Calculated properties

compound & symmetry & method & effective mass of electrons [m_e] \\
\hline
SnAl$_{2}$Br$_{6}$ & R3 & r2SCAN+D3(BJ) & 1.75 \\